{"formula": "CaBiGaO5", "sg": "C2/c", "xc": "r²SCAN shifted to the HSE06 gap", "refractive index n for 589 nm light polarised at 12° to the c axis": 2.05, "refractive index for 589 nm light polarised parallel to the b-axis": 2.08, "refractive index at 589 nm in a direction 36° from the a axis": 2.10}
{"formula": "orthorhombic CaCrNiO9P2", "sg": "Pnma", "xc": "r²SCAN+U", "magnitude of the Ni quadrupole coupling constant [MHz]": 5.30, "max. NQR freq. (Ni) [MHz]": 2.91, "V_zz(Cr) [×10²¹ V/m²]": 4.06, "asymmetry parameter of the electric field gradient at Cr": 0.81, "magnitude of the Cr quadrupole coupling constant [MHz]": 14.7, "max. NQR freq. (Cr) [MHz]": 8.13}
{"formula": "tetragonal Ga2RhSc3", "sg": "P4/mmm", "xc": "r²SCAN", "spectral width of the indefinite-permittivity range [eV]": 0.00, "average interband contribution to Im(ε) in the 800–2500 nm range": 28}
{"formula": "triclinic MnO24P6Sb3", "sg": "P1", "xc": "r²SCAN+U", "single-crystal elastic constant C24 [GPa]": -7.7, "single-crystal elastic constant C25 [GPa]": -6.2, "single-crystal elastic constant C26 [GPa]": -8.4, "single-crystal elastic constant C34 [GPa]": 4.4, "single-crystal elastic constant C35 [GPa]": -2.6, "single-crystal elastic constant C36 [GPa]": -0.5}
{"formula": "trigonal Ga2HfMgRh2", "sg": "P-3m1", "xc": "r²SCAN", "R(450 nm) [%]": 50, "R(550 nm) [%]": 53, "R(633 nm) [%]": 52, "R(650 nm) [%]": 54}
{"formula": "KCuThSe3", "sg": "Cmcm", "xc": "r²SCAN+rVV10", "m_h* along a [m_e]": 0.52, "effective hole mass along the crystallographic c axis [m_e]": 2.2, "hole effective mass along the b axis [m_e]": 17}
{"formula": "tetragonal La2MgN2", "sg": "I4/mmm", "xc": "r²SCAN", "compression modulus [GPa]": 92}
{"formula": "orthorhombic BaCu2Si3", "sg": "Cmcm", "xc": "r²SCAN", "single-crystal elastic constant C44 [GPa]": 44.8, "single-crystal elastic constant C55 [GPa]": 49.4, "single-crystal elastic constant C66 [GPa]": 47.0}
{"formula": "CdFeSn(PO4)3", "sg": "R3c", "xc": "r²SCAN+U", "average QTAIM atomic volume of Cd [Å3]": 16.4, "average QTAIM atomic volume of Fe [Å3]": 7.5, "average QTAIM atomic volume of Sn [Å3]": 9.5, "average QTAIM atomic volume of P [Å3]": 2.8, "average QTAIM atomic volume of O [Å3]": 15.7}
{"formula": "rhombohedral B2BaO7Sc2", "sg": "R32", "xc": "r²SCAN", "m_n* parallel to the (001) plane [m_e]": 0.62, "electron effective mass along the c axis [m_e]": 0.75}
{"formula": "tetragonal As4Ge2Sn", "sg": "P-42m", "xc": "r²SCAN+rVV10", "single-crystal elastic constant C11 [GPa]": 84.5, "single-crystal elastic constant C12 [GPa]": 46.0, "single-crystal elastic constant C13 [GPa]": 34.9, "single-crystal elastic constant C33 [GPa]": 78.7, "single-crystal elastic constant C44 [GPa]": 34.9, "single-crystal elastic constant C66 [GPa]": 45.7}
{"formula": "monoclinic CdClMnO2", "sg": "P21/m", "xc": "r²SCAN+U shifted to the HSE06 gap", "refractive index at 589 nm in a direction 23° from the a axis": 1.85, "refractive index n for 589 nm light polarised at 12° to the c axis": 2.06, "refractive index for 589 nm light polarised parallel to the b-axis": 2.06}
{"formula": "rhombohedral MoO12P3Ti", "sg": "R3c", "xc": "r²SCAN+U", "first-neighbor distance r(P–O) [Å]": 1.51, "first-neighbor distance r(Ti–O) [Å]": 1.92, "first-neighbor distance r(Mo–O) [Å]": 1.94}
{"formula": "monoclinic Cu2Pd5Pt5", "sg": "C2/m", "xc": "r²SCAN", "first-neighbor distance r(Pd–Cu) [Å]": 2.70, "first-neighbor distance r(Pd–Pt) [Å]": 2.71, "first-neighbor distance r(Pt–Cu) [Å]": 2.71}
{"formula": "orthorhombic AgAl7", "sg": "Fmmm", "xc": "r²SCAN", "average QTAIM atomic volume of Ag [Å3]": 21.5, "average QTAIM atomic volume of Al [Å3]": 15.5}
{"formula": "tetragonal ordered Hf0.8Zr0.2N", "sg": "I4/m", "xc": "r²SCAN", "compression modulus [GPa]": 279}